DFT results

- Ni6Zn2Ge in P-62m, neutral Ge-on-Ni antisite (12-fold site), 27-atom cell, from the pure elements: HSE06 (remark: doubtful: it includes the strain energy of another functional's geometry) E_f -0.05 eV
- rhombohedral IrRh2CoAl4(10-10) in No. 166, 6.0 Å thick film: r²SCAN+rVV10 magnetization M 0.13 μB per atom
- La6CO5 in C2/m, (010) surface, 16.4 Å film: PBEsol vacuum work function 2.42 eV
- beta-Nb2C in P-31m, Si substituting for Nb, 1 in 18: HSE06 mean density of states in a window of roughly ±0.4 eV centred on E_F 0.324 states/eV per atom
- monoclinic monocalcium aluminate (CaAl2O4) in No. 11, Hg substitutional on Al (site 2 of 2), 1 out of 16: HSE06 a-axis lattice constant 5.588 angstrom, b 3.849 angstrom, unit-cell parameter c 7.063 angstrom, average distance from the dopant site to its 6 nearest neighbors 2.139 angstrom, relative variation of the volume per atom 3.219 %
- SrPt2ZnGe, thin film exposing the (100) face, around 9 Å in thickness, indices relative to the ordered structure's axes, outermost Pt exchanged for Pd: HSE06 theoretical bandgap energy 0.00 eV
- monoclinic Ba2Pt2In(010) in No. 15, 9.3 Å thick film: HISS vacuum work function 2.67 eV
- tetragonal Au6Ag in No. 123, Pt substitutional on Au (12-fold site), 1 out of 24: r²SCAN+SOC mean density of states in a window of roughly ±0.4 eV centred on E_F 0.281 states/eV per atom
- tetragonal Nb5Mo in No. 123: r2SCAN a-axis lattice constant 3.259 angstrom, unit-cell parameter c 9.909 angstrom, density 8.840 g/cm3, average distance from each atom to its closest neighbor 2.814 angstrom, minimum nearest-neighbour distance 2.792 angstrom
- Ti3WZn2 in P4/mmm: HSE06 mean density of states in a window of roughly ±0.4 eV centred on E_F 0.610 states/eV per atom
- triclinic bismuth niobate (BiNbO4) in No. 2, Be substitutional on Bi (6-fold site), 1 out of 4: LDA (remark: doubtful: the moment doesn't fit the electron count, so bands are partly filled on this k-mesh) M_tot per cell 0.753 μB, maximum atom-resolved spin moment 0.106 μB
- cubic Laves phase NbCo2, Zr substitutional on Co, Zr doping level: 25%: HSE12s mean density of states in a window of roughly ±0.4 eV centred on E_F 0.567 states/eV per atom